Simulation summary

When Ba(H<sub>2</sub>O)<sub>9</sub>²⁺ (aq) (tricapped trigonal prismatic, singlet) is calculated with B3LYP-D4/C-PCM with no outer waters, the O-H bond length of the most positive H is 0.969 Å, the zero-point energy is 541.3 kJ/mol, the harmonic wavenumber of the symmetric stretch of the bonds to Ba is 205 cm-1 and the coordination number of Ba is 9. We ran HSE06 on Mn<sub>La</sub> in hexagonal lanthanum sesquioxide (charge +1, spin 3/2, about Cs symmetry) (remark: this charge is never the stable one) and found that its net spin on all the La atoms is 0.03 electrons, its net spin on all the Mn atoms is 2.81 electrons and its net spin on all the O atoms is 0.16 electrons. When H<sub>2</sub>O(ads) → OH(ads) + H(ads) on Rh(111) at a CH<sub>2</sub>CHCH<sub>2</sub> precoverage of 3.0 nm⁻² (1.01 nm² cell) is calculated with r²SCAN+rVV10//rev-vdW-DF2 (remark: the same calculation in rev-vdW-DF2 missed its lab check on clean surfaces' barriers; the slab's lower magnetic state isn't used), the activation barrier from the adsorbed reactant is 0.67 eV, the reverse activation barrier from the separately adsorbed products is 0.98 eV and the energy of the transition state relative to the gas-phase reactant is 0.25 eV. When a Ca<sub>Al</sub>-Zn<sub>Al</sub> pair in wurtzite aluminium nitride (charge +1, spin 3/2, about Cs symmetry, nucleus: Zn with 4 N at 1.97 to 2.07 Å, part of the defect, 3.96 Å from the atom with the most spin) is calculated with PBEsol on HSE06 geometries (remark: a state with opposed spins is lower; the ground state is unsure), the quadrupole coupling eQVzz/h of ⁶⁷Zn is 29.9 MHz and the net spin on the atom (in its Voronoi cell) is 0.068 electrons. We ran r²SCAN on HSE06 geometries on In on Si's site next to Te on Si's site in diamond cubic Si (space group Fd-3m) (charge 0, spin 1/2, about C3v symmetry, nucleus: Si with 4 Si at 2.35 to 2.36 Å, 5.77 Å from the atom with the most spin, mean of 6 alike) (remark: the cell is far too small for this state) and found that its net spin on the atom (in its Voronoi cell) is 0.007 electrons. When the reaction Si-O + HBr → Si-Br + H-O of one molecule with one Si-O bond in methylated silica glass (SiCOH) with three Si atoms per methyl group (simulation cell Si<sub>30</sub>C<sub>10</sub>O<sub>55</sub>H<sub>30</sub>) (at one 1.61 Å bond picked as typical, with the attacked Si bonded to 4 O, and the leaving O to 2 Si at an angle of 138° to the bond) is calculated with transition-state theory on r²SCAN+rVV10 (remark: not checked against measurements; the glass is a bond-switching model; rough, as the saddle's unstable mode wasn't resolved; no tunnelling or back reaction), the log10 of the prefactor in s⁻¹ (including the zero-point term, 900 °C) is 11.0. When dissociation of adsorbed Mo((CH<sub>3</sub>)<sub>3</sub>CN)2(N(CH<sub>3</sub>)<sub>2</sub>)2 into Mo((CH<sub>3</sub>)<sub>3</sub>CN)2(N(CH<sub>3</sub>)<sub>2</sub>) and N(CH<sub>3</sub>)<sub>2</sub>, both adsorbed, on molybdenum (321) precovered by 5.4 Si atoms per square nanometre (1.67 nm² cell) is calculated with rev-vdW-DF2 (remark: this method missed its lab check on clean surfaces' barriers), the activation barrier from the adsorbed reactant is 0.08 eV, the energy of the transition state relative to the gas-phase reactant is -2.81 eV and the energy of the transition state less that on the clean surface, both relative to the gas is 1.62 eV. We ran HSE06//r²SCAN+rVV10 on the removal of one surface atom as GaO(g) on O adsorbed on clean GaAs(110), coverage 26.6 nm⁻² (1.35 nm² cell) (remark: not checked against measurements; a rebuilt layer, which a real surface needn't reach; an upper bound) and found that its removal energy (at the easiest site found, with any ligands taken from the surface) is 5.48 eV. When a surface Hf atom (bonded to 4 O and 2 F, and to O of the adsorbate; 1.0 Å below the adsorbate-free surface's top heavy atom; one of 2 alike) beside reacted Si(OEt)4 (split into C6H15O3Si (on Hf and O) and C2H5O (on Hf)) on fluorinated monoclinic HfO2(001), with 7.6 bridging F per nm² (coverage 0.95 per nm²) is calculated with r²SCAN on r²SCAN+rVV10 geometries (remark: one of several forms of this termination; the surface is metastable, as it has a lower form; other products may be lower), the Bader charge of Hf (ground state) is 2.67 e and the Bader charge of Hf (with the core hole, counting its charge) is 2.84 e. When Si on C's site near the interface of SiO2 on the polar faces of 4H-SiC (model 3) (0.7 Å into the 4H-SiC from interface 1, the Si face, (0001), of 4H-SiC against SiO2, at a site bonded to 4 Si) is calculated with HSE06 (remark: one site in one model; shallow levels aren't counted), the stable charge with the Fermi level at the VBM of 4H-SiC is 2 e and the stable charge with the Fermi level at the CBM of 4H-SiC is 0.00 e. When Sb on Hf's site in HfSiO4 (space group I41/amd) (charge 0, spin 1/2, about D2d symmetry, nucleus: Si with 4 O at 1.62 Å, 3.01 Å from the atom with the most spin, mean of 2 alike) is calculated with PBEsol on HSE06 geometries (remark: this charge is never the stable one; the isotropic part lacks core polarization), the isotropic ²⁹Si hyperfine coupling a is 2.48 MHz and the axial ²⁹Si hyperfine coupling b (A∥ = a + 2b) is -0.61 MHz. We ran HSE06+D3(BJ) on interstitial oxygen close to the interface of a-HfO<sub>2</sub> on 1L WS<sub>2</sub> (0.1 Å into the monolayer WS2 from interface 1, bonded to 1 S at charge 0, bonded to 1 H + 1 Hf at charge -2, Fermi level at the VBM of monolayer WS2, against O2 molecules) (remark: one site in one model; not checked against measurements) and found that its formation energy (charge 0) is -0.70 eV and its formation energy (charge -1) is 1.24 eV. We ran HSE06 on a Be<sub>Si</sub>-Mg<sub>Si</sub> pair in 4H-carborundum (space group P6<sub>3</sub>mc) (4H polytype, charge 0, spin 1, on the hexagonal site of Si and the hexagonal site of Si, about C1 symmetry, nucleus: C with 1 Be at 1.79 Å, 2 Si at 1.85 to 1.86 Å and 1 Mg at 2.14 Å, 3.58 Å from the atom with the most spin) (remark: may be spin-contaminated) and found that its principal ¹³C hyperfine value (smallest in size) is -8.77 MHz, its principal ¹³C hyperfine value (middle in size) is -10.0 MHz, its principal ¹³C hyperfine value (largest in size) is 38.4 MHz and its core-polarization part of the isotropic ¹³C hyperfine coupling is -18.7 MHz. We ran r2SCAN on an In atom (bonded to 6 O; 3.49 Å from the defect) at an O vacancy (charge 0; the missing O was bonded to 3 In and 1 Zn; nearest metals In at 2.0 Å, In at 2.2 Å, In at 2.5 Å, Zn at 3.3 Å and In at 3.5 Å) in non-crystalline In-Zn oxide of metal composition In:Zn = 5:1 (remark: such values missed their lab check, which had only other elements; a learned potential made the glass; it may ionize in a larger cell) and found that its quadrupole coupling C_Q of ¹¹⁵In is 286 MHz and its field-gradient asymmetry η is 0.66. We ran harmonic transition-state theory on r²SCAN+rVV10//rev-vdW-DF2 on the splitting of surface-bound Si<sub>3</sub>H<sub>8</sub> into surface-bound SiH<sub>3</sub>SiHSiH<sub>3</sub> and H on the Ni/Si-terminated (111) face of NiSi already carrying 6.9 adsorbed chlorine atoms per square nanometer (1.16 nm² cell) (remark: the same calculation in rev-vdW-DF2 missed its lab check on clean surfaces' barriers; no saddle was found on the path) and found that its log10 of the reaction probability per collision from the gas (300 °C, if the layer doesn't block it) is -8.5. We ran RPBE//rev-vdW-DF2 on the reaction Ru(MeCp)2* → Ru(cyclo[C(CH2)CHCHCHCH])(MeCp)* + H* on Ru(0001) precovered with 1.3 (MeCp) per nm² (1.59 nm² cell) (remark: the reactant is unbound in this method, so this means little) and found that its activation barrier from the adsorbed reactant is 0.77 eV. We ran DD-PBE0 on HSE06 geometries on a F<sub>O</sub>-F<sub>O</sub> pair in alpha-aluminum(III) oxide (space group R-3c) (charge -1, spin 1/2, about C1 symmetry, nucleus: F with 2 Al at 1.89 to 1.93 Å and 1 F at 2.06 Å, part of the defect, 1.89 Å from the atom with the most spin) (remark: this charge is never the stable one) and found that its isotropic ¹⁹F hyperfine coupling a is 80.6 MHz, its axial ¹⁹F hyperfine coupling b (A∥ = a + 2b) is 47.3 MHz and its net spin on the atom (in its Voronoi cell) is 0.051 electrons. We ran binary-encounter-Bethe (BEB) theory on G0W0 levels//ωB97X-D3(BJ) on gaseous SeCl(OEt) (name: chloro(ethoxo)selenium) (remark: not checked against measurements) and found that its total electron-impact ionization cross section at 70 eV is 15.0 Å², its total electron-impact ionization cross section at 100 eV is 14.5 Å², its total electron-impact ionization cross section at 200 eV is 11.4 Å², its total electron-impact ionization cross section at 500 eV is 6.62 Å² and its total electron-impact ionization cross section at 1000 eV is 3.99 Å². When the surface dissociation step HCN* + * → CH* + N* on Si/Ti-terminated Ti<sub>5</sub>Si<sub>3</sub>(0001) is calculated with RPBE//rev-vdW-DF2 (remark: not checked against measurements; the program warned about an electronic state; an adsorbed atom has sunk below the surface), the reaction energy (each species adsorbed separately) is -1.87 eV. We ran PBEsol on wurtzite ZnO with Na on 8.33% of the cation sites and compensating vacancies on 4.17% of the O sites (stress-free, one quasi-random Zn44Na4O46 cell) (remark: not checked against measurements; the gap is narrow, which makes responses unsure) and found that its static permittivity perpendicular to c (at fixed strain) is 9.74 and its static permittivity along c (at fixed strain) is 10.51. We ran LAK on r²SCAN geometries on a Ga atom (bonded to 4 O at 1.81 to 1.88 Å) (the lower in coupling of 2 such) in non-crystalline Ga-Zn oxide of metal composition Ga:Zn = 1:1 (defect-free, quenched sample 7) (remark: such values missed their lab check; a learned potential made the glass; the sign means little, as η is near 1) and found that its quadrupole coupling C_Q of ⁷¹Ga is -9.7 MHz. We ran harmonic transition-state theory on optB88-vdW//rev-vdW-DF2 on the reaction Hf(cyclo[CCHCHCHCH])(CH3)2(Cp)* → Hf(CH3)2(Cp)* + cyclo[CCHCHCHCH]* on Si-terminated HfSi(210) (axes b < c < a) (remark: the same calculation in rev-vdW-DF2 missed its lab check on barriers; an adsorbate's ring lies on the surface, and has nearly left its metal) and found that its log10 of the forward rate constant in s⁻¹ (200 °C) is 3.8, its log10 of the forward rate constant in s⁻¹ (300 °C) is 5.5 and its log10 of the forward rate constant in s⁻¹ (400 °C) is 6.7. When SiH<sub>2</sub>I<sub>2</sub>* → SiHI<sub>2</sub>* + H* on CoSi<sub>2</sub>(111), Si-terminated, 0.7 iPr-DAD nm⁻² precoverage (1.49 nm² cell, iPr-dad: 1,4-diisopropyl-1,4-diazabutadiene) is calculated with harmonic transition-state theory on optB88-vdW//rev-vdW-DF2 (remark: the same calculation in rev-vdW-DF2 missed its lab check on clean surfaces' barriers; the saddle is mainly another motion than the bond's breaking), the log10 of the forward rate constant in s⁻¹ (200 °C) is 8.1, the log10 of the forward rate constant in s⁻¹ (300 °C) is 8.8, the log10 of the forward rate constant in s⁻¹ (400 °C) is 9.3, the log10 of the backward rate constant in s⁻¹ (300 °C, per site at unit coverages) is -0.8 and the log10 of the reaction probability per collision from the gas (300 °C, if the layer doesn't block it) is -1.3. We ran PBEsol on r²SCAN geometries on diffusion of the Ge<sub>Ti</sub>-V<sub>Ti</sub> complex in tetragonal Ti<sub>2</sub>CN (space group I4<sub>1</sub>/amd) (an ordered alloy) (remark: the same calculation in r2SCAN missed its lab check; diffusion in real samples may be far faster) and found that its activation energy of diffusion with equilibrium vacancies (against bulk Ti) is 9.88 eV. We ran one-shot HSE06 on r²SCAN+rVV10 orbitals and geometries on a vacuum-separated Hf<sub>0.5</sub>Zr<sub>0.5</sub>O<sub>2</sub> (101) slab containing 8 cation planes and constructed from the non-centrosymmetric orthorhombic structure (space group Pca2_1) (polar axis c, Hf and Zr in alternate planes, with 2 × (O replaced by 2 F) on each face per 37 Å² cell) (remark: not checked against measurements; it may have no barrier to the lower form; only metastable; the k-mesh can miss a band edge) and found that its electron affinity (polarization's positive face) is 3.98 eV. We ran r²SCAN on r²SCAN+rVV10 geometries on the reaction Ge-Ge + H2 → Ge-H + H-Ge of one molecule with one Ge-Ge bond in non-crystalline GeSe (at one 2.5 Å bond picked for a low product, with the attacked Ge bonded to 3 Se and 1 Ge, and the leaving Ge to 4 Ge at angles of 82°, 107° and 112° to the bond) (remark: not checked against measurements; a learned potential made the glass) and found that its energy of the molecule beside the bond before it reacts (relative to the free gas and the empty glass) is 0.48 eV. When the band of the torsion of OH bonded to Ga (one mode per cell) at the reacting site after the step O-H* + O-AlMe2* → (O)2AlMe* + CH4 (earlier: AlMe3 monomer binds at O-H and loses Me as CH4) on amorphous InGaZnO<sub>4</sub> with a surface OH density of 6.9 nm⁻² (1.2 nm² cell) is calculated with PBEsol (remark: not checked against measurements; one small patch, and a learned potential made the glass; another conformer than in r2SCAN+rVV10; the product may have lower forms; rough, from few k-points), the infrared intensity (per cell, summed over both in-plane directions) is 59 km/mol. When a C<sub>O</sub>-H<sub>i</sub> pair in β-gallium sesquioxide (space group C2/m) (on the O site with 3 Ga neighbours at a mean 1.91 Å, net spin 1 μB at charge +2 and 0 μB at charge +1, in a metastable form at charge +1) is calculated with DD-r²SCAN (remark: it has rearranged away from the named sites; one charge is never the lowest (negative U); the host also self-traps holes; such barriers missed their lab check, and real ones can be far lower), the classical capture barrier from the configuration-coordinate curves (hole capture at charge +1) is 0.55 eV and the Marcus capture barrier (hole capture at charge +1) is 0.10 eV. When yttrium diffusion via vacancies in cubic copper (Cu) (space group Fm-3m) (on Cu's site, paired with a vacancy of Cu) is calculated with r2SCAN, the Bader charge of Y (at the transition state) is 1.57 e, the magnetic moment of Y (at the transition state) is 0 μB, the relaxation volume (at the transition state) is 13.7 Å³ and the shortest Y-Cu distance (at the transition state) is 2.62 Å. When the gas-phase ligand-exchange reaction TiHF<sub>3</sub> + AlH<sub>3</sub> → TiH<sub>2</sub>F<sub>2</sub> + AlH<sub>2</sub>F is calculated with ωB97X-D3(BJ), the Ti-H distance (new bond in the first product) is 1.68 Å, the Ti-H Mayer bond order (new bond in the first product) is 0.97, the Hirshfeld charge on the Ti in the first product is 0.68 e, the Al-F distance (new bond in the second product) is 1.66 Å, the Al-F Mayer bond order (new bond in the second product) is 1.08 and the Hirshfeld charge on the Al in the second product is 0.61 e. When an In atom (bonded to 6 O; 2.57 Å from the defect) at interstitial H (charge -1; as a hydroxyl; nearest metals In at 2.4 Å, In at 2.6 Å, In at 2.8 Å, In at 2.8 Å and In at 3.5 Å) in non-crystalline In-Ga oxide of metal composition In:Ga = 3:1 is calculated with r2SCAN (remark: such values missed their lab check, which had only other elements; a learned potential made the glass; it may ionize in a larger cell; metals trap two of the electrons, and in HSE06 such forms are almost never as stable as charge +1; includes a lasting rearrangement of the glass), the quadrupole coupling C_Q of ¹¹⁵In is 283 MHz and the field-gradient asymmetry η is 0.08. When Mn<sub>Zn</sub> in zincite (zinc monoxide) (charge 0, spin 5/2, about C3v symmetry, nucleus: Zn with 4 O at 1.97 to 1.98 Å, 3.22 Å from the atom with the most spin, mean of 3 alike) is calculated with r²SCAN on HSE06 geometries (remark: the isotropic part lacks core polarization), the isotropic ⁶⁷Zn hyperfine coupling a is 0.69 MHz and the axial ⁶⁷Zn hyperfine coupling b (A∥ = a + 2b) is 0.12 MHz.